Calculated properties

Formula  Symmetry  System  Method  Remark  Result
V2MoRu intermetallic  No. 225  neutral vacancy on the ruthenium sublattice, 32-atom host supercell  DFT-PBEsol  -  average DOS within approximately ±0.4 eV of the Fermi level 0.649 states/eV per atom
Li2ZrRh4Bi intermetallic  No. 166  -  DFT-PBEsol  -  average DOS within approximately ±0.4 eV of the Fermi level 0.339 states/eV per atom
lutetium aluminum gallium boride (Lu2AlGaB8)  No. 38  -  optB86b-vdW  doubtful  average DOS within approximately ±0.4 eV of the Fermi level 0.122 states/eV per atom
Mn3Co3Pt2 intermetallic  No. 99  substitutional gold on the platinum site (next to 8 Co and 4 Mn), doped with 12.5% gold  DFT-PBEsol  not the ground state  average DOS within approximately ±0.4 eV of the Fermi level 1.099 states/eV per atom; spin polarization near EF -33.01 %; total magnetization of the cell 66.18 μB; highest spin moment of any atom 3.506 μB
scandium copper gold silicide (Sc3Cu2AuSi3)  No. 38  -  DFT (r2SCAN)  -  average DOS within approximately ±0.4 eV of the Fermi level 0.213 states/eV per atom
TaSiAs  No. 129  substitutional zirconium on the tantalum site, doped with 25% zirconium  DFT-PBEsol  -  average DOS within approximately ±0.4 eV of the Fermi level 0.247 states/eV per atom
Ti2MnCo intermetallic  No. 225  -  RPBE  -  average DOS within approximately ±0.4 eV of the Fermi level 0.543 states/eV per atom
fluorite-type Al2Cu  -  substitutional germanium on the aluminum site, doped with 6.25% germanium  TPSS  -  average DOS within approximately ±0.4 eV of the Fermi level 0.279 states/eV per atom
TiMoCN  No. 156  substitutional vanadium on the molybdenum site, 1 of 9 replaced  DFT-PBEsol  -  average DOS within approximately ±0.4 eV of the Fermi level 0.651 states/eV per atom
W3MoGeSi7  Amm2  Ti substituting for W (next to 10 Si), 1 in 6  DFT-PBEsol  -  average DOS within approximately ±0.4 eV of the Fermi level 0.227 states/eV per atom
TbTe  Fm-3m  -  DFT-PBEsol  doubtful  average DOS within approximately ±0.4 eV of the Fermi level 3.590 states/eV per atom; spin polarization near EF -90.02 %
WMo2 intermetallic  No. 164  substitutional chromium on the tungsten site, doped with 16.7% chromium  DFT (r2SCAN)  -  average DOS within approximately ±0.4 eV of the Fermi level 0.547 states/eV per atom